Calculated properties

When Nb<sub>W</sub> (site 3 of 3) in trigonal W<sub>3</sub>TaS<sub>4</sub>Se<sub>4</sub> [P3m1] (substitution level 1/9) is calculated with LDA (remark: doubtful), the density of states within about 0.4 eV of the Fermi level is 0.277 states/eV per atom.